First-principles data

Task: estimate the ωB97X-D3(BJ) result for the ligand-exchange pathway from MoF6 + Ga(CH3)3 to Mo(CH3)F5 + Ga(CH3)2F in the gas phase.
Answer: internuclear separation of the reacting Mo–F bond in the first reactant 1.82 Å, Mayer bond order of the first reactant's reacting molybdenum–fluorine bond 0.97, Mo Hirshfeld charge (first reactant) 1.15 e, d(Ga–C) of the reacting bond in the second reactant 1.97 Å, Ga–C Mayer bond order in the second reactant (reacting bond) 1.03 and gallium partial charge in reactant 2 (Hirshfeld scheme) 0.52 e

Task: estimate the PBEsol ΔSCF on r2SCAN+rVV10 geometries result for a Cl atom (bonded to Mo, and to Hf of the surface; accepting an H bond from O) of intact adsorbed MoO2Cl2 on hydroxylated monoclinic HfO2(001), with 7.6 bridging OH per nm² (coverage 0.95 per nm²) (remark: not checked against measurements).
Answer: Cl 2p3/2 XPS chemical shift referenced to the Cl atom bonded to Mo in the free MoO2Cl2 molecule -3.02 eV

Q: What does HSE06 give for a F-for-O substitution complexed with an Al-for-Hf substitution in ordered Hf0.5Zr0.5O2 [Pc, no. 7] (polar orthorhombic phase, Hf and Zr in alternate (001) planes, charge -1, spin 1/2, on the O site with 2 Hf and 1 Zr at a mean 2.11 Å, about C1 symmetry, nucleus: Zr with 6 O at 2.05 to 2.25 Å and 1 F at 2.56 Å, with the most spin) (remark: not checked against measurements)?
A: The ⁹¹Zr nuclear quadrupole coupling constant (NQCC) is -55.7 MHz and the quadrupolar asymmetry parameter ηQ is 0.64.

Q: What does HSE06 ΔSCF on r2SCAN+rVV10 geometries give for a C atom (bonded to 2 H and 2 C; one of 2 alike) of intact adsorbed BuPO3H2 on hydroxylated anatase TiO2 (001) facet with 4.7 singly coordinated OH groups per nm² (θ = 0.78 nm⁻²) (remark: its lab check passed, but had no case like this; the real surface's full reconstruction is left out)?
A: The C 1s core-level binding energy (CLBE, from the surface's pre-adsorption vacuum level, aligned to one measured peak) is 290.54 eV.

Task: estimate the DD-RSH-CAM result for Nb on Pb's site in Pb2ZrTiO6 [R3m] (on the 3a site with 9 O neighbours at a mean 2.77 Å) (remark: a lower state may be missing).
Answer: max. stable charge state q 3 e

Task: estimate the r2SCAN result for an O atom (bonded to 1 In, 1 Ga and 2 Zn; 3.40 Å from the defect) at an O vacancy holding two H (charge +2; as one H on metal and a hydroxyl; the missing O was bonded to 4 Zn; nearest metals Zn at 1.9 Å, Zn at 1.9 Å, Zn at 2.0 Å, Zn at 2.0 Å and Ga at 3.6 Å) in amorphous mixed oxide of indium, gallium and zinc in the atomic proportions 5:1:6 (remark: not checked against measurements; a learned potential made the glass; without the cell's charged background, about 0.2 eV higher per unit of positive charge; with the core hole its sign may differ).
Answer: O 1s binding energy shift without final-state effects, relative to the O average in the defect-free film 1.00 eV and initial-state chemical shift of the O 1s XPS binding energy from the same atom's defect-free value 0.11 eV

Q: What does r2SCAN give for a Cl-for-Sb substitution in ordered AlSb0.125As0.875 [F-43m, no. 216] (ordered alloy)?
A: The chlorine Bader net charge at a total defect charge of +2 is -0.94 e, the chlorine Bader net charge at a total defect charge of +1 is -0.94 e and the chlorine Bader net charge at a total defect charge of 0 is -0.94 e.

Q: What does harmonic transition-state theory on rev-vdW-DF2 give for the reaction iPr-dad* → CH3CH(CH3)NCHCH* + CH3CH(CH3)N* on Ni/Si-terminated NiSi(010) (axes b < a < c) (iPr-dad: 1,4-diisopropyl-1,4-diazabutadiene) (remark: this method missed its lab check on barriers)?
A: The log₁₀ of the forward rate constant kf (s⁻¹) at 200 °C is 6.8, the log₁₀ of the forward rate constant kf (s⁻¹) at 300 °C is 7.9, the log₁₀ of the forward rate constant kf (s⁻¹) at 400 °C is 8.7, the log₁₀(k_−1/s⁻¹), reverse step, per site with θ = 1 for each reacting adsorbate, T = 300 °C is -1.6 and the log10 of the reaction probability per gas-surface collision at 300 °C is 0.0.